Simulation summary

[scalar-relativistic r²SCAN] an isolated pair of neutral He and W atoms, lowest electronic state found, spin-unrestricted: net number of unpaired electrons at 1.8 Å = 6, net number of unpaired electrons at 2 Å = 6, net number of unpaired electrons at 2.2 Å = 6, net number of unpaired electrons at 2.4 Å = 6, net number of unpaired electrons at 2.6 Å = 6, net number of unpaired electrons at 2.8 Å = 6
[scalar-relativistic ωB97M-V] isolated neutral W–Au atom pair, lowest electronic state found, spin-unrestricted (remark: unlike r2SCAN's): net number of unpaired electrons at 1.4 Å = 3, net number of unpaired electrons at 1.5 Å = 3, net number of unpaired electrons at 1.6 Å = 3
[scalar-relativistic r²SCAN] isolated neutral Fe–I atom pair, lowest electronic state found, spin-unrestricted: net number of unpaired electrons at 2.2 Å = 3
[scalar-relativistic LDA] isolated neutral Mg–S atom pair, lowest electronic state found, spin-unrestricted (remark: unlike r2SCAN's): net number of unpaired electrons at 0.125 Å = 2, net number of unpaired electrons at 0.15 Å = 2, net number of unpaired electrons at 0.3 Å = 2
[scalar-relativistic LDA] an isolated pair of neutral Lu and Pt atoms, lowest electronic state found, spin-unrestricted (remark: unlike r2SCAN's): net number of unpaired electrons at 0.6 Å = 3, net number of unpaired electrons at 0.9 Å = 1
[scalar-relativistic r²SCAN] isolated neutral S–V atom pair, lowest electronic state found, spin-unrestricted: net number of unpaired electrons at 0.2 Å = 3, net number of unpaired electrons at 0.25 Å = 1, net number of unpaired electrons at 0.3 Å = 1, net number of unpaired electrons at 0.35 Å = 1, net number of unpaired electrons at 0.4 Å = 1, net number of unpaired electrons at 0.45 Å = 1
[scalar-relativistic r²SCAN] isolated neutral I–Ta atom pair, lowest electronic state found, spin-unrestricted: net number of unpaired electrons at 0.4 Å = 2, net number of unpaired electrons at 0.5 Å = 2, net number of unpaired electrons at 0.6 Å = 0.00, net number of unpaired electrons at 0.7 Å = 0.00, net number of unpaired electrons at 0.8 Å = 0.00, net number of unpaired electrons at 0.9 Å = 0.00
[scalar-relativistic r²SCAN] an isolated pair of neutral C and Pb atoms, lowest electronic state found, spin-unrestricted: net number of unpaired electrons at 0.2 Å = 0.00, net number of unpaired electrons at 0.25 Å = 0.00, net number of unpaired electrons at 0.3 Å = 0.00, net number of unpaired electrons at 0.35 Å = 0.00, net number of unpaired electrons at 0.4 Å = 0.00, net number of unpaired electrons at 0.45 Å = 0.00
[scalar-relativistic CCSD(T)] isolated neutral Mn–Cs atom pair, lowest electronic state found, spin-unrestricted (remark: unlike r2SCAN's): net number of unpaired electrons at 2.8 Å = 6, net number of unpaired electrons at 3 Å = 6, net number of unpaired electrons at 3.25 Å = 6
[scalar-relativistic Hartree-Fock] isolated neutral Be–Xe atom pair, lowest electronic state found, spin-unrestricted (remark: unlike r2SCAN's): net number of unpaired electrons at 0.4 Å = 0.00, net number of unpaired electrons at 0.45 Å = 0.00, net number of unpaired electrons at 1.2 Å = 2, net number of unpaired electrons at 1.3 Å = 2, net number of unpaired electrons at 1.4 Å = 2, net number of unpaired electrons at 1.5 Å = 2
[scalar-relativistic r²SCAN] isolated neutral K–Nb atom pair, lowest electronic state found, spin-unrestricted: net number of unpaired electrons at 1.3 Å = 4, net number of unpaired electrons at 1.4 Å = 4, net number of unpaired electrons at 1.5 Å = 4, net number of unpaired electrons at 1.6 Å = 4, net number of unpaired electrons at 1.8 Å = 4, net number of unpaired electrons at 2 Å = 6
[scalar-relativistic PBE0] isolated neutral Al–La atom pair, lowest electronic state found, spin-unrestricted (remark: unlike r2SCAN's): net number of unpaired electrons at 0.25 Å = 4
[scalar-relativistic r²SCAN] isolated neutral Sc–Mn atom pair, lowest electronic state found, spin-unrestricted: net number of unpaired electrons at 0.2 Å = 2, net number of unpaired electrons at 0.25 Å = 2, net number of unpaired electrons at 0.3 Å = 2, net number of unpaired electrons at 0.35 Å = 2, net number of unpaired electrons at 0.4 Å = 2, net number of unpaired electrons at 0.45 Å = 2
[scalar-relativistic ωB97M-V] an isolated pair of neutral B and Sc atoms, lowest electronic state found, spin-unrestricted (remark: unlike r2SCAN's): net number of unpaired electrons at 0.15 Å = 0.00, net number of unpaired electrons at 0.2 Å = 0.00
[scalar-relativistic r²SCAN] an isolated pair of neutral Ni and Bi atoms, lowest electronic state found, spin-unrestricted (remark: spin-contaminated, so the true ground state's may differ): net number of unpaired electrons at 0.35 Å = 3
[scalar-relativistic CCSD(T)] isolated neutral F–Ta atom pair, lowest electronic state found, spin-unrestricted (remark: unlike r2SCAN's): net number of unpaired electrons at 1.5 Å = 2
[scalar-relativistic r²SCAN] isolated neutral Be–Ta atom pair, lowest electronic state found, spin-unrestricted: net number of unpaired electrons at 1 Å = 1, net number of unpaired electrons at 1.1 Å = 1, net number of unpaired electrons at 1.2 Å = 1, net number of unpaired electrons at 1.3 Å = 1, net number of unpaired electrons at 1.4 Å = 1, net number of unpaired electrons at 1.5 Å = 1
[scalar-relativistic Hartree-Fock] isolated neutral Ne–Se atom pair, lowest electronic state found, spin-unrestricted (remark: unlike r2SCAN's): net number of unpaired electrons at 0.25 Å = 2, net number of unpaired electrons at 0.6 Å = 2
[scalar-relativistic r²SCAN] isolated neutral La–Lu atom pair, lowest electronic state found, spin-unrestricted: net number of unpaired electrons at 1.8 Å = 4, net number of unpaired electrons at 2 Å = 0.00, net number of unpaired electrons at 2.2 Å = 0.00, net number of unpaired electrons at 2.4 Å = 4, net number of unpaired electrons at 2.6 Å = 4
[scalar-relativistic Hartree-Fock] isolated neutral Cl–Bi atom pair, lowest electronic state found, spin-unrestricted (remark: unlike r2SCAN's): net number of unpaired electrons at 0.45 Å = 2, net number of unpaired electrons at 0.6 Å = 4
[scalar-relativistic ωB97M-V] isolated neutral V–Zr atom pair, lowest electronic state found, spin-unrestricted (remark: unlike r2SCAN's): net number of unpaired electrons at 1.6 Å = 3
[scalar-relativistic Hartree-Fock] isolated neutral Ir–Au atom pair, lowest electronic state found, spin-unrestricted (remark: unlike r2SCAN's): net number of unpaired electrons at 1.3 Å = 4, net number of unpaired electrons at 1.4 Å = 4, net number of unpaired electrons at 1.8 Å = 4, net number of unpaired electrons at 2 Å = 4
[scalar-relativistic r²SCAN] isolated neutral S–Pt atom pair, lowest electronic state found, spin-unrestricted: net number of unpaired electrons at 0.7 Å = 0.00, net number of unpaired electrons at 0.8 Å = 0.00, net number of unpaired electrons at 0.9 Å = 2, net number of unpaired electrons at 1 Å = 2, net number of unpaired electrons at 1.1 Å = 2, net number of unpaired electrons at 1.2 Å = 2
[scalar-relativistic LDA] an isolated pair of neutral Ga and Au atoms, lowest electronic state found, spin-unrestricted (remark: unlike r2SCAN's): net number of unpaired electrons at 1.2 Å = 0.00
[scalar-relativistic MP2] isolated neutral Ni–Se atom pair, lowest electronic state found, spin-unrestricted (remark: unlike r2SCAN's): net number of unpaired electrons at 1.4 Å = 0.00, net number of unpaired electrons at 1.5 Å = 0.00, net number of unpaired electrons at 1.6 Å = 0.00
[scalar-relativistic CCSD(T)] an isolated pair of neutral Sc and Ti atoms, lowest electronic state found, spin-unrestricted (remark: less sure, as one determinant describes the pair poorly; unlike r2SCAN's): net number of unpaired electrons at 2 Å = 1
[scalar-relativistic r²SCAN] isolated neutral Ne–Ne atom pair, lowest electronic state found, spin-unrestricted: net number of unpaired electrons at 0.1 Å = 2, net number of unpaired electrons at 0.15 Å = 0.00, net number of unpaired electrons at 0.2 Å = 0.00, net number of unpaired electrons at 0.25 Å = 2, net number of unpaired electrons at 0.3 Å = 4, net number of unpaired electrons at 0.35 Å = 4
[scalar-relativistic MP2] isolated neutral In–Cs atom pair, lowest electronic state found, spin-unrestricted (remark: unlike r2SCAN's): net number of unpaired electrons at 0.6 Å = 2
[scalar-relativistic Hartree-Fock] isolated neutral Al–Ta atom pair, lowest electronic state found, spin-unrestricted (remark: unlike r2SCAN's): net number of unpaired electrons at 0.9 Å = 4, net number of unpaired electrons at 1 Å = 6, net number of unpaired electrons at 1.1 Å = 4, net number of unpaired electrons at 1.8 Å = 6, net number of unpaired electrons at 2 Å = 6
[scalar-relativistic Hartree-Fock] isolated neutral Rh–Tl atom pair, lowest electronic state found, spin-unrestricted (remark: unlike r2SCAN's): net number of unpaired electrons at 0.5 Å = 2, net number of unpaired electrons at 1.1 Å = 4, net number of unpaired electrons at 1.2 Å = 4, net number of unpaired electrons at 1.3 Å = 2, net number of unpaired electrons at 1.4 Å = 2, net number of unpaired electrons at 1.6 Å = 2
[scalar-relativistic MP2] an isolated pair of neutral Ti and Cr atoms, lowest electronic state found, spin-unrestricted (remark: less sure, as one determinant describes the pair poorly; unlike r2SCAN's): net number of unpaired electrons at 1.4 Å = 0.00, net number of unpaired electrons at 1.5 Å = 0.00, net number of unpaired electrons at 1.6 Å = 0.00
[scalar-relativistic LDA] isolated neutral H–Ca atom pair, lowest electronic state found, spin-unrestricted (remark: unlike r2SCAN's): net number of unpaired electrons at 0.125 Å = 1